Simulation summary

formula  space group  method  remark  formation energy [eV/atom]
VGe2  P6222  r²SCAN  -  -0.13
Ca3MnCuO5  Imm2  HSE06  -  -2.25
Hf2ZrVN4  Pmmm  MACE-MPA-0 (machine-learned potential)  -  -1.59
YAu2Al2  I4/mmm  HSE06  -  -0.76
Hf-Sc-Ag compound Hf3ScAg4  I4mm  r²SCAN  -  -0.12
AgInGeTe2S2  C2  PET-OMat-S (machine-learned potential)  -  -0.28
K2CaI2Br2  Cm  GGA-PBEsol  -  -1.85
manganese zinc tin oxide (MnZnSn2O6)  R3  GGA-PBEsol  -  -1.55
HgPAs  R3m  GGA-PBEsol  -  0.09
Na2MoOBr5  I4mm  HSE06  not the ground state  -1.28
Mg-Sc-Mn compound MgSc3Mn2  P4/mmm  HSE06  doubtful: it relaxed to a cell whose proportions differ from the given one's by over 8%  -0.08
CuZnGa  P-62m  r²SCAN  -  0.00
Ba2HFCl2  P-4m2  PET-MAD-S 1.6+D3(BJ) (machine-learned potential)  -  -2.83
zirconium tungsten tin sulfide (ZrWSn2S8)  C2/m  HSE06  -  -0.69
Au4Se4Br3Cl  P1  r²SCAN  -  -0.25
Co-Ru-Sn compound Co2RuSn  Fm-3m  HSE06  -  -0.10
lanthanum niobium selenide (LaNbSe4)  P2/c  r²SCAN  -  -1.41
KHTe  P21/m  r²SCAN  -  -0.64
gold zirconium chloride (Au2ZrCl6)  P-3m1  SevenNet-l3i5 (machine-learned potential)  doubtful: it relaxed to a cell whose proportions differ from the given one's by over 8%  -0.95
LiInS2  P-3m1  SevenNet-0 (machine-learned potential)  -  -0.86
calcium indium aluminum germanide (CaInAlGe2)  P3m1  HSE06  doubtful: it includes the strain energy of another functional's geometry  -0.33
Pb3Sn2Se4Te  R3m  optB88-vdW  -  -0.52
BaV2F6  P-31m  HSE06  not the ground state  -3.50
Sr-Ir-Au compound Sr2Ir3Au  R-3m  SG4  -  -0.22